DFT results

Q: What does r2SCAN give for Zr6AlO (R-3)?
A: The formation energy per atom is -0.83 eV/atom.

Q: What does r2SCAN give for MnTi2S6 (manganese titanium sulfide) (P-31m)?
A: The formation energy per atom is -1.24 eV/atom.

Task: estimate the HSEsol result for Cu8GeS6 (Pmn2_1).
Answer: formation energy per atom -0.34 eV/atom
As measured, it has a formation enthalpy of -429 kJ/mol (298 K, EMF).

Task: estimate the r²SCAN+rVV10 result for zinc cyanamide (I-4m2).
Answer: formation energy per atom -0.16 eV/atom

Q: What does r2SCAN give for InTa3N4 (indium tantalum nitride) (Pm-3m)?
A: The formation energy per atom is -0.46 eV/atom.

Q: What does r2SCAN give for TiNi2Cu intermetallic (Pmmn)?
A: The formation energy per atom is -0.33 eV/atom.

Task: estimate the HSEsol result for CsEr2Cu3Se5 (cesium erbium copper selenide) (Cmcm).
Answer: formation energy per atom -1.35 eV/atom

Task: estimate the PBEsol result for B20 RuGe.
Answer: formation energy per atom -0.32 eV/atom